First-principles data

| Compound | Space group | Case | Theory | Remark | Result |
|---|---|---|---|---|---|
| dinickel germanide | P63/mmc | tantalum-for-germanium substitution (TaGe), with 25% tantalum | r²SCAN+SOC | - | mean density of states in a window of roughly ±0.4 eV centred on EF 0.624 states/eV per atom |
| In4Ga2As3Sb3 | Pm | neutral antimony-on-arsenic antisite defect (SbAs) (site 3 of 3), 24-site supercell | DFT-HSE06 | - | mean density of states in a window of roughly ±0.4 eV centred on EF 0.039 states/eV per atom |
| ZrTaV4 | F-43m | neutral V vacancy, 24-atom cell | r²SCAN-L | - | mean density of states in a window of roughly ±0.4 eV centred on EF 1.495 states/eV per atom |
| Hf6CN | P-31c | neutral C interstitial, 32-atom cell | DFT-r2SCAN | - | mean density of states in a window of roughly ±0.4 eV centred on EF 0.659 states/eV per atom |
| cubic perovskite BaMoO3 | Pm-3m | sodium-for-barium substitution (NaBa), with 12.5% sodium | DFT-r2SCAN | - | mean density of states in a window of roughly ±0.4 eV centred on EF 0.362 states/eV per atom |
| Mg14AgIn | P4/mmm | neutral magnesium-site vacancy (VMg) (site 5 of 5), 32-site supercell | DFT-PBEsol | - | mean density of states in a window of roughly ±0.4 eV centred on EF 0.435 states/eV per atom |
| ZrPd14Sn | P4/mmm | neutral Pd vacancy (site 4 of 5), 32-atom cell | r²SCAN+SOC | - | mean density of states in a window of roughly ±0.4 eV centred on EF 0.893 states/eV per atom |
| Al3InGa2Te6 | Cm | - | DFT-r2SCAN | - | mean density of states in a window of roughly ±0.4 eV centred on EF 0.334 states/eV per atom; mixing energy relative to In2GaTe3 and Al2GaTe3 in the C2/m structure 0.575 meV/atom |
| CaMg2Rh | Cmcm | - | MGGAC | - | mean density of states in a window of roughly ±0.4 eV centred on EF 0.451 states/eV per atom |
| Sc4HfTi3Ir6 | Cm | - | DFT-PBEsol | - | mean density of states in a window of roughly ±0.4 eV centred on EF 0.472 states/eV per atom; mixing energy relative to Sc2Hf2Ir3 and Sc2Ti2Ir3 in the R-3m structure 8.930 meV/atom |
| VAu4 | Fmmm | neutral gold-site vacancy (v_{Au}) (next to 12 Au), 30-site supercell | DFT-r2SCAN | - | mean density of states in a window of roughly ±0.4 eV centred on EF 0.476 states/eV per atom; total spin magnetic moment of the cell 0.052 Bohr magnetons; largest atomic spin magnetic moment 2.119 Bohr magnetons |
| Ba2MgAl7 | P-4m2 | neutral aluminum-site vacancy (VAl) (site 3 of 5), 30-site supercell | DFT-HSE06 | - | mean density of states in a window of roughly ±0.4 eV centred on EF 0.253 states/eV per atom |
| VWCr2 | P4/mmm | - | TASK | - | mean density of states in a window of roughly ±0.4 eV centred on EF 0.562 states/eV per atom |
| PdFe6 | C2/m | - | DFT-PBEsol | - | mean density of states in a window of roughly ±0.4 eV centred on EF 0.934 states/eV per atom; spin polarization near the Fermi level -17.93 %; largest atomic spin magnetic moment 2.613 Bohr magnetons |
| La4As2SbBi | P2/m | - | DFT-r2SCAN | doubtful: the average over energy may be far from the value at the Fermi level itself, and can even change the other way | mean density of states in a window of roughly ±0.4 eV centred on EF 0.126 states/eV per atom |
| TiRhAs | Pnma | - | DFT-PBEsol | doubtful: the average over energy may be far from the value at the Fermi level itself, and can even change the other way | mean density of states in a window of roughly ±0.4 eV centred on EF 0.465 states/eV per atom |
| Cu6InO8Cl | Fm-3m | neutral helium interstitial defect (He_{i}), 32-site supercell | r²SCAN+D3(BJ)-ATM | - | mean density of states in a window of roughly ±0.4 eV centred on EF 0.447 states/eV per atom |
| Zr3SSe3Te2 | P3m1 | niobium-for-zirconium substitution (NbZr) (site 3 of 3), substituted fraction x = 1/12 | optB88-vdW | - | mean density of states in a window of roughly ±0.4 eV centred on EF 0.333 states/eV per atom |
| Zr2PdSb3 | P-4m2 | neutral palladium-site vacancy (VPd), 24-site supercell | DFT-HSE06 | - | mean density of states in a window of roughly ±0.4 eV centred on EF 0.382 states/eV per atom |
| β-niobium subcarbide | - | chromium-for-niobium substitution (CrNb), substituted fraction x = 1/18 | DFT (LDA) | - | mean density of states in a window of roughly ±0.4 eV centred on EF 0.502 states/eV per atom |
| Sc6RuP2 | P31m | hafnium-for-scandium substitution (HfSc) (11-fold site), substituted fraction x = 1/18 | mBEEF | - | mean density of states in a window of roughly ±0.4 eV centred on EF 0.875 states/eV per atom |
| InGa3N2Sb2 | C2 | tin-for-antimony substitution (SnSb), with 25% tin | DFT-r2SCAN | - | mean density of states in a window of roughly ±0.4 eV centred on EF 0.215 states/eV per atom |
| Hf15B3CN11 | Cm | - | r²SCAN+SOC | - | mean density of states in a window of roughly ±0.4 eV centred on EF 0.222 states/eV per atom |
| Pd2AuZn | P4/mmm | neutral Au-on-Zn antisite, 32-atom cell | DFT-r2SCAN | - | mean density of states in a window of roughly ±0.4 eV centred on EF 0.259 states/eV per atom |
| In4Ga3BSb8 | P3m1 | - | DFT-r2SCAN | - | mean density of states in a window of roughly ±0.4 eV centred on EF 0.067 states/eV per atom; mixing energy relative to InBSb2 and InGaSb2 in the P3m1 structure -1.407 meV/atom |
| Ti2Nb4N3 | Cm | - | vdW-DF3-opt1 | - | mean density of states in a window of roughly ±0.4 eV centred on EF 0.433 states/eV per atom |
| HfTi3C2 | P63/mmc | neutral hafnium-site vacancy (VHf), 48-site supercell | HISS | - | mean density of states in a window of roughly ±0.4 eV centred on EF 0.423 states/eV per atom |
| ScZn2Ge | P4/mmm | neutral hydrogen interstitial defect (H_{i}), 32-site supercell | DFT (LDA) | - | mean density of states in a window of roughly ±0.4 eV centred on EF 0.307 states/eV per atom |
| U2Ir2In | P4/mbm | tin-for-indium substitution (SnIn), substituted fraction x = 1/6 | DFT-PBEsol | - | mean density of states in a window of roughly ±0.4 eV centred on EF 2.218 states/eV per atom; spin polarization near the Fermi level 26.80 %; total spin magnetic moment of the cell 6.114 Bohr magnetons; largest atomic spin magnetic moment 0.534 Bohr magnetons |
| Sr6AuN | C2/m | carbon-for-nitrogen substitution (CN), substituted fraction x = 1/4 | DFT-HSE06 | - | mean density of states in a window of roughly ±0.4 eV centred on EF 0.636 states/eV per atom |
| Y2RhSi2 | C2/m | neutral silicon-site vacancy (VSi) (next to 3 Rh, 1 Si and 5 Y), 30-site supercell | DFT-HSE06 | - | mean density of states in a window of roughly ±0.4 eV centred on EF 0.437 states/eV per atom |
| ScHfAg | Pnma | - | HSE03 | - | mean density of states in a window of roughly ±0.4 eV centred on EF 0.928 states/eV per atom |